- TaNbAsP (Imm2), Si substituting for As, 1 in 9: DFT-PBE average DOS within approximately ±0.4 eV of the Fermi level 0.264 states/eV per atom
- PdAuSn₈(100) (C222, No. 21), 9.9 Å thick film: MACE-MPA-0 (machine-learned potential) specific surface energy 0.5 J/m2